| Crystal | Space group | Case | expt. | Functional | Remark | Result |
|---|---|---|---|---|---|---|
| Zr4Al2CN | P-3m1 | neutral C-on-N antisite, 32-atom cell, from the pure elements | - | PET-OMAD-S (machine-learned potential) | - | formation enthalpy 1.78 eV |
| InGaN2 | - | (11-20) film, about 8 Å thick (on the ordered crystal's own axes), with Bi for the outermost In | - | PW91 | - | CBM depth below vacuum 3.18 eV |
| CuSiO3 | Cm | - | - | PBE+D3 | doubtful: it includes the strain energy of another functional's geometry | heat of formation -1.65 eV/atom |
| monoclinic HfSn2S5Se | Cm | two-dimensional structure, 2 layers | - | r2SCAN+D3(BJ) | doubtful | CBM depth below vacuum 5.61 eV |
| ilmenite-type LiNbO3 | - | - | LiNbO3 (R3c): formation enthalpy -1338 kJ/mol | DFT (PBE) | - | heat of formation -2.56 eV/atom |
| B3Sb2As | Imm2 | (100) surface, 3.6 Å film | - | optB86b-vdW | doubtful: it includes the strain energy of another functional's geometry | surface energy 1.13 J/m² |
| rhombohedral NiO | R-3m | Cd_Ni, 1 in 14 | - | rSCAN | - | net spin magnetic moment per cell 2 μ_B; maximum site-projected spin moment 1.551 μ_B |
| HgZnSeTe | P3m1 | - | - | r2SCAN+D4 | doubtful: it includes the strain energy of another functional's geometry | heat of formation -0.38 eV/atom |
| Bi2Se2Te | - | two-dimensional structure | - | DFT (PBE) | - | ionization potential (IP) 5.95 eV |
| tetragonal Na3AsSe4 (100) | P-42_1c | 14.8 Å film | - | PET-MAD-S 1.6+D3(BJ) (machine-learned potential) | - | surface energy 0.41 J/m² |
| rutile VO2 | - | - | - | DFT (PBE) | - | DOS within ~0.2 eV of E_F 0.513 states/eV per atom; degree of spin polarisation around E_F 96.54 %; maximum site-projected spin moment 0.839 μ_B |
| Ru | - | (0001) thin film, about 9 Å thick, with Pt for the outermost Ru | - | DFT (PBE) | - | mean NN distance 2.633 Å; height difference Δz between the highest and lowest atoms 6.633 Å; distance from a substituted site to the nearest host atom in the film 2.798 Å |
| monoclinic Au3Cd2 (001) | C2/m | 9.5 Å film | - | PBEsol+D3(BJ) | - | DOS within ~0.2 eV of E_F 0.304 states/eV per atom |
| monoclinic Sc4AlN5 (100) | C2/m | 4.5 Å film | - | optB86b-vdW | doubtful: it includes the strain energy of another functional's geometry | surface energy 3.85 J/m² |
| Na2TaNbO6 | R-3 | - | - | DFT (PBE) | - | heat of formation -2.57 eV/atom |
| orthorhombic YScAl3N5 | Imm2 | - | - | DFT (PBEsol) | doubtful: the cell and its end members may not have kept one structure | YSc4N5–YAl4N5 mixing energy (Immm endmembers as reference) 71.58 meV/atom |
| orthorhombic RhIrO4 | Cmmm | v_O^{0} (next to 2 Ir and 1 Rh), 24-atom cell | - | DFT (PBE) | - | average outward breathing displacement of the defect's nearest neighbours -0.108 Å; displacement d_max of the most displaced host atom 0.168 Å |
| trigonal EuMg2Bi2 (0001) | P-3m1 | 7.6 Å film | - | DFT (PBEsol) | - | mean NN distance 2.929 Å; film thickness (nucleus to nucleus) 5.123 Å; minimum nearest-neighbour distance 2.818 Å |
| TiWSi4 | F222 | neutral W vacancy, 36-atom cell | - | DFT (PBEsol) | - | DOS within ~0.4 eV of E_F 0.345 states/eV per atom |
| monoclinic WMoS2Te2 | Cm | two-dimensional structure, 2 layers | - | DFT-LDA | - | CBM depth below vacuum 3.93 eV |
| orthorhombic CoAl6 (010) | Immm | 5.6 Å film | - | r2SCAN meta-GGA | - | DOS within ~0.2 eV of E_F 0.492 states/eV per atom |
| orthorhombic IrPtSi2 | Pmc2_1 | - | - | PET-OMAD-S (machine-learned potential) | without LO-TO splitting | ω_max(Γ) 438 cm⁻¹ |
| cubic Rb2KVF6 | Fm-3m | O_F, 16.7% O | - | TPSS | - | net spin magnetic moment per cell 1 μ_B; maximum site-projected spin moment 0.999 μ_B |
| hexagonal TiAl (11-20) | P-6m2 | 8.5 Å film | - | DFT (PBE) | - | electron work function 3.40 eV |